We ran r²SCAN+rVV10 on BaWO3 (space group Pm-3m) and found that its compression modulus is 200 GPa.

When As2 In3 P1 (space group P3m1) is calculated with r²SCAN+rVV10, the modulus of elasticity in shear is 30 GPa and the Young's modulus of elasticity is 78 GPa.

We ran r²SCAN+rVV10 on the (11-2) surface of Cs5RbIn2Bi2As2 (space group C2/m) (remark: perhaps lowered by a distortion) and found that its specific surface energy is 0.25 J/m2.

We ran a learned potential, at 300 K with vibrations, on a structure that the potential relaxed and DFT didn't on MgMnNi4Ge2 (magnesium manganese nickel germanide) (space group Fd-3m) and found that its volume at 300 K from a machine-learned potential including vibrational effects is 12.46 Å³/atom.

We ran r²SCAN+rVV10 on B4 F4 H16 P4 (space group P1) and found that its formation energy per atom is -0.70 eV per atom.

When Ag3In2O4 (silver indium oxide) (space group R-3m) is calculated with DFT (r2SCAN), the formation energy per atom is -1.06 eV per atom.

We ran perturbation theory (r²SCAN) on Ba2LaAg5Se6 (barium lanthanum silver selenide) (space group C2/m) and found that its AMSET input high-frequency relative permittivity is 7.2.

We ran r²SCAN+rVV10 on Au3 Ge5 P6 (space group I-43m) and found that its modulus of elasticity in shear is 44 GPa and its Young's modulus of elasticity is 112 GPa.

We ran r²SCAN+rVV10, for the best-conducting or the mean polarisation on In11HfSn4O24 (space group C2) (wavelength: 633, thickness: 10) and found that its lowest plasmon energy (best-conducting or mean polarization) is 0.66 eV and its photon energy for an interband contribution of 1 to the imaginary permittivity (light polarized along the best-conducting direction or polarization-averaged) is 1.29 eV.

When barium pyrocarbonate (space group Cm) is calculated with HSE06, of the electrons alone, at long wavelengths, the linear birefringence is 0.194 and the refractive index (RI) is 1.564.

When PbAl2S4 (lead aluminum sulfide) (space group Cccm) is calculated with hybrid DFT (HSE06), the net spin moment is 0.00 μB per atom.

When the B2 O5 Pd2 (100) surface (space group Pmma) is calculated with DFT (r2SCAN) (remark: perhaps lowered by a distortion), the specific surface energy is 0.94 J/m2.

When BSb (space group F-43m) is calculated with r²SCAN with the gap of HSE06, with independent particles, the largest principal refractive index at 1550 nm is 3.12.

When 3R-molybdenum disulfide (space group R3m) is calculated with r²SCAN with the gap of HSE06, with independent particles, the imaginary part of the film's refractive index at 365 nm is 2.31 and the refractive index n of the film at 365 nm is 4.01.

When Ag2 S3 Si1 (space group Cmc2_1) is calculated with DFT (r2SCAN), the formation energy per atom is -0.46 eV per atom.

When the (0001) surface of BaCaAu4 (space group P6/mmm) is calculated with DFT (r2SCAN), the work function is 1.82 eV.